With r2SCAN, we obtain for BaIr4In2Ge4 in I-42m a mean Bader charge (Ba) of 1.25 e, a mean Bader charge (Ir) of -0.97 e, a mean Bader charge (In) of 0.67 e and a mean Bader charge (Ge) of 0.32 e.
With r2SCAN+rVV10, we obtain for monoclinic Ca3OTe2 in C2/c, No. 15 an electrons per atom (filled shells, O 2p) of 5.4, a band centre from the valence band top (filled shells, O 2p) of -2.43 eV, an electrons per atom (filled shells, Te 5s) of 1.8, a band centre from the valence band top (filled shells, Te 5s) of -9.87 eV, an electrons per atom (filled shells, Te 5p) of 5.4 and a band centre from the valence band top (filled shells, Te 5p) of -1.41 eV.
Calculations on monoclinic Zn4Ga3Al in C2/m, No. 12 with r2SCAN yield a unscreened plasma energy of free electrons of 7.07 eV, a least unscreened plasma energy over polarisations of 6.41 eV, a lowest plasmon of 13.35 eV, a plasmonic quality −ε1/ε2 at 633 nm of 0.91, a sunlight absorbed by an opaque piece of 20 % and a daylight through a 10 nm film of 9 %.
Calculations on rhombohedral PbMn2SnO6 in R3, No. 146 with r2SCAN+U yield a net spin moment (with spin-orbit coupling) of 8.00 μB per formula unit.
Calculations on rhombohedral Hf2Se3 in R-3, No. 148 with r2SCAN yield a shear modulus of 46.9 GPa, a Young's modulus of 116 GPa, a Poisson ratio of 0.24, a density of 8.60 g/cm³, a hydrostatic bulk modulus of 74.0 GPa and a universal anisotropy index of 0.35.
Calculations on hexagonal Mg3Ir3Ga2B in P-62m, No. 189 with r2SCAN yield a permittivity at 633 nm (ε1) of 8.2 and a permittivity at 633 nm (ε2) of 15.
With r2SCAN, we obtain for tetragonal Sc2AgSn4 in I4/mmm, No. 139 an absorption of a small sphere in water (400 to 700 nm) of 15 μm²/μm³ and an absorption of a small sphere in water (700 to 1350 nm) of 4.4 μm²/μm³.
With r2SCAN shifted to the HSE06 gap, we obtain for rhombohedral Ba2BiTaO6 in R-3, No. 148 a refractive index at long wavelengths of 2.20, an electronic permittivity of 4.82, a refractive index at 589 nm of 2.27, a birefringence at long wavelengths of 0.020, a birefringence at 589 nm of 0.017 and a Abbe number of 22.
Calculations on orthorhombic Zr6Ru5Pd in Immm, No. 71 with r2SCAN yield a reflectance (450 nm) of 47 %, a reflectance (550 nm) of 46 %, a reflectance (633 nm) of 51 % and a reflectance (650 nm) of 52 %.
With r2SCAN, we obtain for trigonal Pt4Cu7Au in P-3m1, No. 164 a mean Bader charge (Pt) of -0.34 e, a mean Bader charge (Cu) of 0.23 e and a mean Bader charge (Au) of -0.23 e.
With r2SCAN, we obtain for rhombohedral NiIr3 in R-3m, No. 166 an absorption of a small sphere in water (400 to 700 nm) of 8.3 μm²/μm³ and an absorption of a small sphere in water (700 to 1350 nm) of 1.8 μm²/μm³.
Calculations on MgIr2Ga2 in P4/mbm with r2SCAN yield a mean interband ε2 from 800 to 2500 nm of 21.
Calculations on cubic Ca4SbTe3 in Pm-3m, No. 221 with r2SCAN+rVV10 yield a states at Fermi level with spin-orbit coupling of 0.42 per eV per atom.
Calculations on monoclinic Rb3SiPo3 in C2/m, No. 12 with r2SCAN+rVV10 yield a nearest neighbours (Si–Si) of 2.42 Å, a nearest neighbours (Si–Po) of 2.63 Å and a nearest neighbours (Rb–Po) of 3.64 Å.
Calculations on alpha-RuP4 in P21/c with r2SCAN yield an elastic constant (C46) of 22.1 GPa.
Calculations on monoclinic SmBi3S6 in P2_1/m, No. 11 with r2SCAN+rVV10 shifted to the HSE06 gap yield a refractive index at 589 nm (perpendicular to the ab plane) of 3.54, a refractive index at 589 nm (along b) of 3.58 and a refractive index at 589 nm (along a) of 3.64.